Simulation summary

## gas-phase reaction SiH3N(CH3)2 + In(CH3)3 → SiH2(CH3)(N(CH3)2) + InH(CH3)2
ωB97M-V//ωB97X-D3(BJ) results
remark: not checked against measurements
singlet TS enthalpy relative to isolated reactants (T = 298 K): 84.7 kJ/mol

## the gas-phase abstraction AlF3 + GeH3 → AlF2 + GeH3F
PW6B95-D3(BJ)//ωB97X-D3(BJ) results
remark: the same calculation in ωB97M-V missed its lab check on activation energies; the saddle lies below the separated products
enthalpy of the doublet transition state relative to the separated reactants at 298 K: 44.8 kJ/mol

## gas-phase protonolysis Al(CH3CH(CH3)O)(CH3)2 + PH3 → Al(CH3)2(PH2) + CH3CH(CH3)OH
PBE0-D3(BJ)//ωB97X-D3(BJ) results
remark: the same calculation in ωB97M-V missed its lab check on activation energies; the saddle lies below the separated products
singlet TS enthalpy relative to isolated reactants (T = 298 K): 49.9 kJ/mol

## the gas-phase reaction Mo(cyclo[CH2CHCHCHCHCHCH])(CO)2 + Si(NH2)(OSiH3)3 → MoH(NHSi(OSiH3)3)(cyclo[CH2CHCHCHCHCHCH])(CO)2, second reactant: a molecular model of an amino group on oxide; surface modeled: silicon oxynitride
ωB97M-V//ωB97X-D3(BJ) results
remark: not checked against measurements
singlet TS enthalpy relative to isolated reactants (T = 298 K): 11.5 kJ/mol

## the gas-phase ligand exchange B(CH3)3 + SiH3N(CH3)2 → B(CH3)2(N(CH3)2) + SiH3CH3
PBE0-D3(BJ)//ωB97X-D3(BJ) results
remark: not checked against measurements
singlet TS enthalpy relative to isolated reactants (T = 298 K): 75.3 kJ/mol

## bimolecular gas-phase exchange SiH2I2 + BBr3 → SiHBrI2 + BHBr2
PBE0-D3(BJ)//ωB97X-D3(BJ) results
remark: not checked against measurements
singlet TS enthalpy relative to isolated reactants (T = 298 K): 58.4 kJ/mol

## the gas-phase protolysis RhCl3 + HBr → RhBrCl2 + HCl
PW6B95-D3(BJ)//ωB97X-D3(BJ) results
remark: the same calculation in ωB97M-V missed its lab check on activation energies; a ground state's spin is unsure
singlet TS enthalpy relative to isolated reactants (T = 298 K): -25.8 kJ/mol

## the gas-phase protolysis TiF4 + HBr → TiBrF3 + HF
CCSD(T)//ωB97X-D3(BJ) results
remark: the same calculation in ωB97M-V missed its lab check on activation energies; its basis overbinds saddles with such heavy atoms, so the barrier is probably too low
singlet TS enthalpy relative to isolated reactants (T = 298 K): 48.4 kJ/mol

## gas-phase proton-transfer reaction MoCl4 + PH3 → Mo(PH2)Cl3 + HCl
PW6B95-D3(BJ)//ωB97X-D3(BJ) results
remark: the same calculation in ωB97M-V missed its lab check on activation energies
enthalpic barrier at 298 K from infinitely separated reactants along the triplet reaction path: 87.3 kJ/mol

## gas-phase silylation Ti(CH3)2Cp2 + Si2H6 → Ti(SiH3)(CH3)Cp2 + SiH3CH3
ωB97M-V//ωB97X-D3(BJ) results
remark: not checked against measurements; part of the path wasn't followed, so the barrier may be higher
singlet TS enthalpy relative to isolated reactants (T = 298 K): 189.8 kJ/mol

## protonolysis channel of the gas-phase WF6 + CH3C(O)OH reaction leading to W(CH3C(O)O)F5 + HF
CCSD(T)//ωB97X-D3(BJ) (ωB97X-V for some structures) results
remark: the same calculation in ωB97M-V missed its lab check on activation energies; its basis overbinds saddles with such heavy atoms, so the barrier is probably too low
singlet TS enthalpy relative to isolated reactants (T = 298 K): 42.6 kJ/mol

## silylation channel of the gas-phase YCl3 + Si2Cl6 reaction leading to Y(SiCl3)Cl2 + SiCl4
ωB97M-V//ωB97X-D3(BJ) results
remark: not checked against measurements; the saddle lies below the separated products
singlet TS enthalpy relative to isolated reactants (T = 298 K): 51.1 kJ/mol

## gas-phase abstraction from the scandium complex Sc(N(CH3)2)3 by CH3, yielding Sc(CH3NCH2)(N(CH3)2)2 and CH4
PBE0-D3(BJ)//ωB97X-D3(BJ) results
remark: the same calculation in ωB97M-V missed its lab check on activation energies
enthalpy of the doublet transition state relative to the separated reactants at 298 K: -11.7 kJ/mol

## bimolecular gas-phase exchange SiH(CH2CH3)2(CH3) + Zn(C2H5)2 → SiH(CH2CH3)3 + Zn(C2H5)(CH3)
PBE0-D3(BJ)//ωB97X-D3(BJ) results
remark: not checked against measurements
singlet TS enthalpy relative to isolated reactants (T = 298 K): 171.0 kJ/mol

## gas-phase reaction CoCp(CO)2 + SiH(OSiH3)3 → CoH(CO)2 + Si(OSiH3)3(cyclo[CHCHCHCHCH]), second reactant: a molecular model of a hydride; surface modeled: silica
r2SCAN-D4//ωB97X-D3(BJ) results
remark: not checked against measurements; the saddle lies below the separated products; spin-contaminated
singlet TS enthalpy relative to isolated reactants (T = 298 K): 197.4 kJ/mol

## gas-phase protonolysis Ir(acac)(cod) + H2O2 → Ir(OOH)(cod) + Hacac, Hacac: acetylacetone (enol), acac: acetylacetonate, cod: 1,5-cyclooctadiene
r2SCAN-D4//ωB97X-D3(BJ) results
remark: the same calculation in ωB97M-V missed its lab check on activation energies; the saddle lies below the separated products
singlet TS enthalpy relative to isolated reactants (T = 298 K): 28.1 kJ/mol